{"compound": "the reaction AlH2(CH3)* → AlH2* + CH3* on Al/Ni-terminated NiAl(110)", "method": "r²SCAN+rVV10//rev-vdW-DF2", "remark": "this method puts whole depositions too far uphill", "reaction energy for separately adsorbed reactants and products [eV]": 0.65}
{"compound": "slab of Si0.5Ge0.5(100) with OH and H bonded to the Si and Ge atoms of each dimer, respectively, on alternating sides of the row", "system": "etch step (*Ge)(*GeH)(*Si)Si(OH) + HF(g) → (*Ge)(*Si)SiF(OH) + *GeH2 (HF breaking the Si-Ge dimer bond), reacting Si initially bonded to O (1.66 Å), Si (2.36 Å), Ge (2.40 Å) and Ge (2.46 Å), breaking the 2.46 Å bond, cell area 1.22 nm²", "method": "HSE06-D3(BJ)//r²SCAN+rVV10 with a ωB97M-V cluster correction", "remark": "r2SCAN+rVV10 missed its lab check on barriers; one random arrangement of the alloy", "forward barrier from the adsorbed state [eV]": 1.70, "E_TS (relative to separated reactants) [eV]": 1.11, "E_a (reverse) [eV]": 2.65}